First-principles data

the Ba$_{2}$MgWO$_{6}$(100)/tetragonal BaTiO$_{3}$(100) interface was studied in r²SCAN+rVV10, where its work of separation equals 2.92 J/m², its shortest distance across equals 1.84 Å and its interface dipole equals -2.86 eV. Within r²SCAN+rVV10, the tetragonal YSi$_{2}$(101)/triclinic HfZrO$_{4}$(110) [baddeleyite (110)] interface (remark: this method failed a lab check: work of separation) is found to have a work of separation of 1.51 J/m².